DFT results

With r2SCAN+rVV10, we obtain for the reaction Si(OH)(OtBu)3 → Si(OtBu)3* + OH* (Si(OH)(OtBu)3 = tris(tert-butoxy)(hydroxy)silane) at a full inhibitor layer of aniline (bound by aniline → C6H6N* + ½ H2; 2.7 per nm²) on clean W(110) (1.48 nm² cell) (remark: not checked against measurements) a reaction energy (from the separated reactants to the adsorbed products) of -0.58 eV.
Calculations on the reaction O-[C5H13O2Si]* + MoCl5 → O-MoCl4* + [C5H13O2Si]Cl at a full inhibitor layer of trimethoxy(propyl)silane (bound by Si(nPr)(OMe)3 + H* → SiC5H13O2* + CH4O; 2.0 per nm²), less one molecule per cell, on a-WO3 with 4.1 OH/nm² (W native oxide model) (1.46 nm² cell) with rev-vdW-DF2//r2SCAN+rVV10 (remark: not checked against measurements; one patch of a glass that a learned potential made) yield a reaction energy (from the separated reactants to the adsorbed products) of -0.17 eV.
With HSE06-D3(BJ)//r2SCAN+rVV10, we obtain for the reaction O-H* + MoCl5 → O-MoCl4* + HCl at a full inhibitor layer of FC6H4NH2 (bound by FC6H4NH2 + OH* → C6H5NF* + H2O; 3.6 per nm²), less one molecule per cell, on amorphous Al2O3 surface bearing 7.2 OH groups per nm² (1.11 nm² cell) (remark: not checked against measurements; one patch of a glass that a learned potential made; other bonds change too; the slab has a lower form) a reaction energy (from the separated reactants to the adsorbed products) of -0.86 eV and a reaction energy (from the separated reactants to the separated products) of -1.00 eV.
With r2SCAN+rVV10, we obtain for the reaction O-H* + MoCl5 → O-MoCl4* + HCl at a full inhibitor layer of acetic acid (bound by AcOH + OH* → C2H3O2* + H2O; 4.1 per nm²), less one molecule per cell, on native oxide of molybdenum, modeled as amorphous MoO3 with 4.1 OH per nm² (1.46 nm² cell) (remark: not checked against measurements; a structure isn't fully relaxed; one patch of a glass that a learned potential made; the reference layer relaxed to a lower form) a reaction energy (from the separated reactants to the separated products) of 0.10 eV.
Calculations on the reaction O-H* + Hf(NEtMe)4 → O-Hf(NEtMe)3* + HNEtMe (Hf(NEtMe)4 = tetrakis(ethylmethylamido)hafnium) on amorphous InGaZnO4 surface bearing 6.9 OH groups per nm² (2.33 nm² cell) with rev-vdW-DF2//r2SCAN+rVV10 (remark: not checked against measurements; one patch of a glass that a learned potential made; other bonds change too; the slab has a lower form) yield a reaction energy (from the separated reactants to the adsorbed products) of -2.89 eV, a reaction energy (from the separated reactants to the separated products) of -1.94 eV and a desorption energy of the gaseous product of 0.95 eV.
Calculations on the reaction [C4H9S]* + MoO2Cl2 → Cl* + [C4H9S]MoO2Cl at a full inhibitor layer of butanethiol (bound by BuSH + OH* → C4H9S* + H2O; 5.7 per nm²), less one molecule per cell, on wurtzite-structure (B4) CoO(0001) with 5.7 bridging OH per nm², standing in for the native oxide of cobalt (1.40 nm² cell) with optB88-vdW//r2SCAN+rVV10 (remark: not checked against measurements; its electronic state is in doubt; other bonds change too; this method nearly closes the oxide's gap) yield a reaction energy (from the separated reactants to the adsorbed products) of -0.53 eV.
With r2SCAN+rVV10, we obtain for the reaction MoCl5 → MoCl4* + Cl* at a full inhibitor layer of butanal (bound by butanal → C4H7O* + ½ H2; 6.1 per nm²), less one molecule per cell, on clean Co(0001) (1.47 nm² cell) (remark: not checked against measurements; its electronic state is in doubt; the inhibitors move aside, over an unknown barrier; the reference layer relaxed to a lower form) a reaction energy (from the separated reactants to the adsorbed products) of -0.81 eV.
Calculations on the reaction [C5H8N]* + Ru(EtCp)2 → EtCp* + [C5H8N]Ru(EtCp)* (Ru(EtCp)2 = bis(ethylcyclopentadienyl)ruthenium) at a full inhibitor layer of pentanenitrile (bound by BuCN → C5H8N* + ½ H2; 2.8 per nm²), less one molecule per cell, on clean TiN(100) surface (1.78 nm² cell) with r2SCAN+rVV10 (remark: not checked against measurements) yield a reaction energy (from the separated reactants to the adsorbed products) of 0.01 eV.
Calculations on the reaction Ru(tmm)(CO)3 → Ru(tmm)(CO)2* + CO* (Ru(tmm)(CO)3 = tricarbonyl(trimethylenemethane)ruthenium) at a full inhibitor layer of aniline (bound by aniline → C6H6N* + ½ H2; 3.9 per nm²), less one molecule per cell, on clean Cu(100) (1.01 nm² cell) with optB88-vdW//r2SCAN+rVV10 (remark: not checked against measurements; the inhibitors move aside, over an unknown barrier) yield a reaction energy (from the separated reactants to the adsorbed products) of -0.10 eV.
With r2SCAN+rVV10, we obtain for the reaction [C6H6N]* + MoO2Cl2 → Cl* + [C6H6N]MoO2Cl* at a full inhibitor layer of aniline (bound by aniline → C6H6N* + ½ H2; 4.0 per nm²) on Ru(0001), with a quarter layer of O in hcp hollows (2×2) (1.76 nm² cell) (remark: not checked against measurements) a reaction energy (from the separated reactants to the adsorbed products) of 0.54 eV.
Calculations on the reaction Ru(tmm)(CO)3 → Ru(tmm)(CO)2* + CO (Ru(tmm)(CO)3 = tricarbonyl(trimethylenemethane)ruthenium) at a full inhibitor layer of acetylacetone (enol) (bound by Hacac + OH* → C5H7O2* + H2O; 2.5 per nm²), less one molecule per cell, on disordered RuO2/Ru(0001) with 3.8 OH nm⁻², a stand-in for ruthenium's native oxide (1.57 nm² cell) with optB88-vdW//r2SCAN+rVV10 (remark: not checked against measurements; its electronic state is in doubt; one patch of a glass that a learned potential made; other bonds change too) yield a reaction energy (from the separated reactants to the separated products) of 0.17 eV.
Calculations on the reaction [C4H9S]* + HfCl4 → Cl* + [C4H9S]HfCl3* at a full inhibitor layer of butanethiol (bound by BuSH → C4H9S* + ½ H2; 5.0 per nm²), less one molecule per cell, on Mo(110)-(2×1)-O (0.5 ML, threefold hollow sites) (1.82 nm² cell) with rev-vdW-DF2//r2SCAN+rVV10 (remark: not checked against measurements; the reference layer relaxed to a lower form) yield a reaction energy (from the separated reactants to the adsorbed products) of -1.24 eV and a reaction energy (from the separated reactants to the separated products) of 1.62 eV.
Calculations on the reaction Ru(tmm)(CO)3 → Ru(tmm)(CO)2* + CO* (Ru(tmm)(CO)3 = tricarbonyl(trimethylenemethane)ruthenium) at a full inhibitor layer of 3-hexyne (bound by hexyne → C6H9* + ½ H2; 3.0 per nm²), less one molecule per cell, on clean Pt(111) (1.67 nm² cell) with rev-vdW-DF2//r2SCAN+rVV10 (remark: not checked against measurements) yield a reaction energy (from the separated reactants to the adsorbed products) of -0.99 eV.
Calculations on the reaction O-H* + HfCl4 → O-HfCl3* + HCl at a full inhibitor layer of benzotriazole (bound by benzotriazole + OH* → C6H4N3* + H2O; 4.2 per nm²), less one molecule per cell, on amorphous HfO2 surface bearing 6.7 OH groups per nm² (1.19 nm² cell) with r2SCAN+rVV10 (remark: not checked against measurements; one patch of a glass that a learned potential made) yield a reaction energy (from the separated reactants to the separated products) of -0.59 eV.
With optB88-vdW//r2SCAN+rVV10, we obtain for the reaction Hf(NEtMe)4 → Hf(NEtMe)3* + NEtMe* (Hf(NEtMe)4 = tetrakis(ethylmethylamido)hafnium) on clean c-TaN(100), distorted (1.54 nm² cell) (remark: not checked against measurements; a structure isn't fully relaxed; its electronic state is in doubt; the ideal slab's distortion is peculiar to this cell) a reaction energy (from the separated reactants to the adsorbed products) of -3.72 eV.
Calculations on the reaction Si-H* + MoCl5 → Si-Cl* + MoHCl4 on β-Si3N4(0001) with a mixed termination of Si-H at 6.0 nm⁻² and NH at 6.0 nm⁻² (1.50 nm² cell) with HSE06-D3(BJ)//r2SCAN+rVV10 (remark: not checked against measurements) yield a reaction energy (from the separated reactants to the adsorbed products) of -1.16 eV, a reaction energy (from the separated reactants to the separated products) of -0.51 eV and a desorption energy of the gaseous product of 0.65 eV.